CaMg5Y4 [P4/mmm], neutral Y vacancy (8-fold site), 40-atom cell, from the pure elements | MACE-MPA-0 (machine-learned potential) | energy of formation 1.6 eV
Nb<sub>2</sub>WTiC<sub>4</sub> [R3m], neutral vacancy on the C sublattice (next to 6 Nb), relative to the pure elements, supercell of 32 atoms | DFT (r2SCAN) | energy of formation 0.5 eV
K<sub>3</sub>BiAs<sub>6</sub>Se<sub>12</sub> [P-3], neutral H interstitial defect, relative to the pure elements, supercell of 44 atoms | AM05 (remark: doubtful: it includes the strain energy of another functional's geometry) | energy of formation 1.2 eV
La<sub>4</sub>IrPdTe<sub>2</sub> [P2/m], neutral vacancy on the Te sublattice (site 1 of 2), relative to the pure elements, supercell of 32 atoms | hybrid DFT (HSE06) (remark: doubtful: it includes the strain energy of another functional's geometry) | energy of formation 3.6 eV
Ti<sub>3</sub>Fe<sub>8</sub>Pt [P3m1], neutral vacancy on the Ti sublattice (next to 12 Fe, 1 Pt and 3 Ti), relative to the pure elements, supercell of 36 atoms | SevenNet-0 (machine-learned potential) | energy of formation 2.9 eV
SnSi<sub>5</sub>CGe<sub>5</sub> [Pmm2], neutral Si on the Sn site, relative to the pure elements, supercell of 48 atoms | DFT (r2SCAN) | energy of formation -0.5 eV
Mg<sub>3</sub>Zn<sub>5</sub>S<sub>5</sub>Se<sub>3</sub> [P3m1], neutral vacancy on the Se sublattice (site 1 of 3), relative to the pure elements, supercell of 64 atoms | DFT (PBEsol) | energy of formation 3.4 eV
Ta2Ge [I4/mcm], neutral N interstitial, 24-atom cell, Ta-rich | r2SCAN+SOC | energy of formation -0.4 eV
Mg<sub>2</sub>HfPt<sub>3</sub> [P-3m1], neutral vacancy on the Mg sublattice (next to 3 Hf, 3 Mg and 8 Pt), relative to the pure elements, supercell of 36 atoms | r2SCAN-L (remark: doubtful: it includes the strain energy of another functional's geometry) | energy of formation 2.2 eV
La<sub>2</sub>SbSe [P4/mmm], neutral vacancy on the La sublattice (next to 2 Sb and 4 Se), relative to the pure elements, supercell of 32 atoms | SevenNet-0 (machine-learned potential) | energy of formation 2.2 eV
LaNiCu2 [R3m], neutral Cu-on-Ni antisite, 32-atom cell, from the pure elements | hybrid DFT (HSE06) (remark: doubtful: it includes the strain energy of another functional's geometry) | energy of formation 0.1 eV
MgRh<sub>4</sub>Al<sub>3</sub> [P4/mmm], neutral vacancy on the Mg sublattice, relative to the pure elements, supercell of 32 atoms | DFT (r2SCAN) | energy of formation 2.7 eV
Ti<sub>5</sub>Co<sub>3</sub> [P6<sub>3</sub>/mcm], neutral Ti self-interstitial, cobalt-rich, 32 atoms/cell | DFT (PBEsol) | energy of formation 2.2 eV
Y3Ru2Al9 [Immm], neutral Al vacancy (9-fold site), 42-atom cell, from the pure elements | BEEF-vdW (remark: doubtful: it includes the strain energy of another functional's geometry) | energy of formation 2.1 eV
MgMn2Cl6 [C2/m], neutral Mn vacancy, 36-atom cell, from the pure elements | DFT-LDA (remark: not the ground state; doubtful: it includes the strain energy of another functional's geometry) | energy of formation 2.4 eV
Hf<sub>2</sub>Zr<sub>3</sub>C<sub>2</sub>N<sub>3</sub> [Cm], neutral vacancy on the C sublattice (next to 6 Zr), relative to the pure elements, supercell of 30 atoms | DFT (PBEsol) | energy of formation 1.5 eV